DFT results

According to optB88-vdW//rev-vdW-DF2, the dissociation of MoOCl₄* into MoCl₄* and O* on the Si-terminated (112) surface of tetragonal MoSi₂ precovered with 16.9 Si/nm² (periodic surface cell of 1.24 square nanometres) (remark: the same calculation in rev-vdW-DF2 missed its lab check on clean surfaces' barriers; the surface itself rearranges; the layer rearranges into a lower form than its reference; the layer has a lower arrangement that the search missed; counts from the reactant's rearranged layer; only an estimate, as no saddle converged) has an activation barrier relative to the adsorbed reactant of 0.21 eV and a reverse activation barrier from the separately adsorbed products of 1.70 eV.
According to RPBE//rev-vdW-DF2, MoOI₄(ads) → MoI₄(ads) + O(ads) on Si-terminated Mo₅Si₃(110) (remark: the barrier may be far too high, as the path may not begin at the reactant's lowest pose) has an activation barrier relative to the adsorbed reactant of 0.84 eV and a transition-state level on the energy profile, with the gas-phase reactant as zero of -1.52 eV.
According to RPBE//rev-vdW-DF2, the surface reaction H₂O_ads → OH_ads + H_ads on Ir(111) with 7.8 × 10¹⁴ cm⁻² of preadsorbed CO (periodic surface cell of 1.03 square nanometres) (remark: the layer rearranges into a higher form than its reference, and a lower one may exist; the reactant is unbound in this method, so this means little) has an activation barrier relative to the adsorbed reactant of 1.02 eV.
At the r2SCAN+rVV10//rev-vdW-DF2 level, the reaction Ti(CH3CH(CH2)CH3)CpCl2* → TiCpCl2* + CH3CH(CH2)CH3* on Al-terminated γ-TiAl(110) (remark: the same calculation in rev-vdW-DF2 missed its lab check; a lower path, on which other bonds change too, may exist; the slab's lower magnetic state isn't used) shows an activation barrier relative to the adsorbed reactant of 0.97 eV.
According to rev-vdW-DF2, the reaction SiH₄* → SiH₃* + H* on Co/Si-terminated CoSi(100) precovered with 1.9 (EtCp) per nm² (periodic surface cell of 1.56 square nanometres) (remark: this method missed its lab check on clean surfaces' barriers; it may split as it lands; the saddle has no imaginary mode on a rigid slab; the saddle is mainly another motion than the bond's breaking) has an activation barrier relative to the adsorbed reactant of 0.10 eV.
According to r2SCAN+rVV10//rev-vdW-DF2, the reaction CH3OH* → CH3* + OH* on Ru(10-15) precovered with 1.2 dmbd per nm² (1.69 nm² cell, dmbd: 2,3-dimethylbutadiene) (remark: the same calculation in rev-vdW-DF2 missed its lab check on clean surfaces' barriers) has an activation barrier relative to the adsorbed reactant of 1.34 eV, a reverse activation barrier from the separately adsorbed products of 2.99 eV and a transition-state level on the energy profile, with the gas-phase reactant as zero of 0.24 eV.
At the RPBE//rev-vdW-DF2 level, TaH₃* → TaH₂* + H* on the N-terminated ε-TaN(10-11) surface shows an activation barrier relative to the adsorbed reactant of 0.69 eV.
At the RPBE//rev-vdW-DF2 level, the bond scission of adsorbed CHCCHCHCC that gives CCCHCHCC* and H* on rhodium (100) shows an activation barrier relative to the adsorbed reactant of 0.84 eV.
According to RPBE//rev-vdW-DF2, the reaction MoCp(CO)2(NO)* → Mo(cyclo[CCHCHCHCH])(CO)2(NO)* + H* on Mo(321) precovered with 6.6 CO per nm² (periodic surface cell of 1.67 square nanometres) has an activation barrier relative to the adsorbed reactant of 1.90 eV, a transition-state level on the energy profile, with the gas-phase reactant as zero of 0.40 eV and a transition-state energy relative to that on the clean surface, both referenced to the gas phase of 2.29 eV.
According to rev-vdW-DF2, the splitting of surface-bound Mo(NH₃)I₃ into surface-bound Mo(NH₂)I₃ and one hydrogen adatom on the (001) face of beta-Mo₂N terminated by molybdenum and nitrogen (remark: this method missed its lab check; close to its periodic image, so may depend on the cell's size; only an estimate, as no saddle converged) has an activation barrier relative to the adsorbed reactant of 0.53 eV.
At the r2SCAN+rVV10//rev-vdW-DF2 level, the reaction Ni(CH2CHCH2)(Cp)* → Ni(CH2CHCH)(Cp)* + H* on Ni/Si-terminated NiSi(111) precovered with 5.2 Cl per nm² (1.16 nm² cell) (remark: the same calculation in rev-vdW-DF2 missed its lab check on clean surfaces' barriers; the layer rearranges into a higher form than its reference, and a lower one may exist; the search may have missed a lower arrangement of the layer; the barrier may be too low, as DFT didn't follow the whole path) shows an activation barrier relative to the adsorbed reactant of 0.61 eV.
According to RPBE//rev-vdW-DF2, the reaction AlFI2* → AlFI* + I* on Al-terminated D023-ZrAl3(110) has an activation barrier relative to the adsorbed reactant of 0.08 eV and a transition-state level on the energy profile, with the gas-phase reactant as zero of -1.64 eV.
At the optB88-vdW//rev-vdW-DF2 level, the reaction HI* → H* + I* on Si-terminated Mo₃Si(110) precovered with 6.7 I per nm² (periodic surface cell of 1.35 square nanometres) (remark: the same calculation in rev-vdW-DF2 missed its lab check on clean surfaces' barriers) shows an activation barrier relative to the adsorbed reactant of 0.45 eV and a reverse activation barrier from the separately adsorbed products of 0.57 eV.
According to RPBE//rev-vdW-DF2, the reaction Al(N(CH3)2)2(acac)* → Al(N(CH3)2)(acac)* + N(CH3)2* on Al-terminated NiAl(100) (acac: acetylacetonate) has an activation barrier relative to the adsorbed reactant of 0.50 eV and a transition-state level on the energy profile, with the gas-phase reactant as zero of -1.09 eV.
According to RPBE//rev-vdW-DF2, the CH₃CH(CH₃)NC(CH₃)N* → CH₃CH(CH₃)NCCH₃* + N* step on the (101) face of Al/Cu-terminated θ-CuAl₂ (remark: the surface itself rearranges) has an activation barrier relative to the adsorbed reactant of 1.46 eV.
According to r2SCAN+rVV10//rev-vdW-DF2, the reaction PF* → F* + P* on Pt(111) (remark: the same calculation in rev-vdW-DF2 missed its lab check) has an activation barrier relative to the adsorbed reactant of 1.58 eV.